DFT-r2SCAN predicts that ScFe5Al7 [Imm2] has a Fe–Al nearest-neighbor distance of 2.47 Å, a NN Fe–Fe separation of 2.47 Å and a Sc–Al nearest-neighbor distance of 2.84 Å. DFT-r2SCAN gives Ca3Au4Sn2 [C2/m] a dip position in the reflection spectrum of 570 nm and a reflectance at the dip of 52 %. DFT-r2SCAN gives V5Al2C3 [R-3m] a dip position in the reflection spectrum of 530 nm and a reflectance at the dip of 44 %. DFT-r2SCAN gives La2MgAg3 [P-3m1] a density of 6.91 g cm⁻³. r2SCAN+rVV10 shifted to the HSE06 gap gives RbGdHgS3 [Cmcm] a RI at 589 nm (along a) of 2.43, a refractive index for 589 nm light polarised parallel to the b-axis of 2.31 and a n_c(589 nm) of 2.54. DFT-r2SCAN predicts that Pa2VO6 [Pnnm] has a magnetic moment on the protactinium atom of 0.16 μ_B and a magnetic moment on the vanadium atom of 1.94 μ_B. r2SCAN+rVV10 predicts that Y4Sb2AsSe [P2/m] has an imaginary dielectric function ε_2 (interband only) at 3 eV of 10 and an imaginary dielectric function ε_2 (interband only) at 5 eV of 9.0. r2SCAN+rVV10 shifted to the HSE06 gap gives RaMnSbF [P4/nmm] a long-wavelength refractive index of 2.71, an optical permittivity ε_opt of 7.33, a refractive index at 589 nm of 3.09, an optical anisotropy Δn in the long-wavelength limit of 0.292, a birefringence at 589 nm of 0.353 and a direct absorption onset at α = 1 μm⁻¹ of 1.64 eV. DFT-r2SCAN predicts that ScNbSn [P4/nmm] has a magnetization of 0.098 T and a spin polarisation P(E_F) of 29 %. DFT-r2SCAN predicts that YCuAu [P-6m2] has an Y 4d partial density of states at the Fermi level per eV per Y atom of 0.83, a Cu 3d partial density of states at the Fermi level per eV per Cu atom of 0.072 and an Au 5d partial density of states at the Fermi level per eV per Au atom of 0.058. DFT-r2SCAN predicts that La5AgGa2 [I4/mcm] has a per-atom electron population of the occupied Ga(4s) states of 1.1, a band center ε_4s − E_F of occupied Ga states of -5.98 eV, a per-atom electron population of the occupied Ga(4p) states of 2.1 and a band center ε_4p − E_F of occupied Ga states of -1.46 eV. DFT-r2SCAN gives V6GaP [Pm-3] a bulk modulus of 200 GPa. DFT-r2SCAN gives ErOsB4 [Pbam] a stiffness coefficient c44 of 174 GPa, a stiffness coefficient c55 of 187 GPa and a stiffness coefficient c66 of 235 GPa. r2SCAN+rVV10 gives In4SnS7 [Pc] a ΔE_hull of 65 meV per atom, a cohesive energy of 3.63 eV atom⁻¹, a density of 4.03 g cm⁻³ and an E_form (SOC) of -0.663 eV atom⁻¹. DFT-r2SCAN predicts that La2MnScS6 [P21/c] has a dE_g/dP of -21.8 meV/GPa, a theoretical change in band gap per unit volumetric strain of 1.63 eV, a slope of ln(magnetic moment) vs. ln(volume) of 0.37 and a B of 74.9 GPa. DFT-HSE06 gives Li4Ca2ThAs4 [Immm] a theoretical band gap E_g of 0.59 eV. DFT-r2SCAN predicts that WMoMn2P4 [P-6m2] has a real part of the dielectric constant at a wavelength of 633 nm of 11 and an imaginary dielectric function ε_2(633 nm) of 21. DFT-r2SCAN gives MgZrN2 [Pnma] a magnitude of the Zr quadrupole coupling constant of 13.3 MHz and a highest nuclear quadrupole resonance frequency of zirconium of 3.61 MHz. DFT-r2SCAN gives CoGeON [P4/mmm] an electric field gradient (EFG) V_zz at nitrogen nuclei of -5.33 ×10²¹ V/m², a η of the EFG at N of 0.02, a magnitude of the N quadrupole coupling constant of 2.63 MHz and a highest nuclear quadrupole resonance frequency of nitrogen of 1.99 MHz. DFT-HSE06 predicts that TlAgSnF6 [P312] has a theoretical min. direct gap of 4.76 eV, a theoretical band gap with SOC of 4.51 eV and a theoretical direct band gap with SOC of 4.59 eV. As measured, MgSe (rock salt, Fm-3m) has a refractive index of 2.44 (at 589 nm) and an electronic permittivity of 5.9. r2SCAN+rVV10 shifted to the HSE06 gap gives magnesium selenide [Pmmn] a long-wavelength refractive index of 2.04, an optical permittivity ε_opt of 4.17, a refractive index at 589 nm of 2.12, an optical anisotropy Δn in the long-wavelength limit of 0.050, a birefringence at 589 nm of 0.057 and an Abbe value of 18. DFT-r2SCAN predicts that CeCo2As2 [I4/mmm] has a magnitude of the As quadrupole coupling constant of 107 MHz and a highest nuclear quadrupole resonance frequency of arsenic of 53.3 MHz. r2SCAN+rVV10 predicts that ZnGa2Te2S2 [C2] has an electron effective mass along the a axis of 0.21 m₀, an electron effective mass m_e* along the b direction of 0.27 m₀ and an electron effective mass perpendicular to the ab plane of 0.34 m₀. DFT-r2SCAN predicts that ScHf2Fe4Si4 [C2/m] has a Sc 3d partial density of states at the Fermi level per eV per Sc atom of 0.32, a Hf 5d partial density of states at the Fermi level per eV per Hf atom of 0.21, a Fe 3d partial density of states at the Fermi level per eV per Fe atom of 0.29 and a Si 3p partial density of states at the Fermi level per eV per Si atom of 0.072. DFT-r2SCAN predicts that A15 V3Ir has a NN V–V separation of 2.38 Å and a V–Ir nearest-neighbor distance of 2.66 Å. DFT-r2SCAN gives La4Cu2N [I4/mmm] a mean La Bader volume of 26.3 Å³, a mean Cu Bader volume of 31.6 Å³ and a mean N Bader volume of 14.7 Å³. r2SCAN+U gives Bi2NiO6 [Pnnm] a maximum integrated spin magnetization within an atomic sphere of 1.64 μ_B and a stabilization energy of the best altermagnetic state over the best competing magnetic state of -5.3 meV per magnetic atom. DFT-r2SCAN predicts that KPrF4 [Pnma] has an energy separation between the two highest valence bands of 0.00 eV. r2SCAN+rVV10 gives LiHF [Fmmm] a formation enthalpy of -2.08 eV atom⁻¹. DFT-r2SCAN predicts that Fe2TiAl [P4/mmm] has a bare Drude plasma energy of 4.41 eV, a lowest principal unscreened plasma frequency of 3.85 eV, a lowest bulk plasmon energy of 17.86 eV, a total solar absorptance of an opaque surface of 45 %, a visible light transmittance of a 10 nm film of 23 % and a spectral width of the hyperbolic regime of 0.00 eV. DFT-r2SCAN gives Cs3Re4O4(PO4)3 [P-43m] a magnitude of the Re quadrupole coupling constant of 498 MHz, a highest nuclear quadrupole resonance frequency of rhenium of 147 MHz, an electric field gradient (EFG) V_zz at phosphorus nuclei of -1.08 ×10²¹ V/m² and a η of the EFG at P of 0.17. DFT-r2SCAN gives LaAuGa [Pnma] a La 5d partial density of states at the Fermi level per eV per La atom of 0.94, a La 4f partial density of states at the Fermi level per eV per La atom of 0.14, an Au 5d partial density of states at the Fermi level per eV per Au atom of 0.14, a Ga 4s partial density of states at the Fermi level per eV per Ga atom of 0.029 and a Ga 4p partial density of states at the Fermi level per eV per Ga atom of 1.06.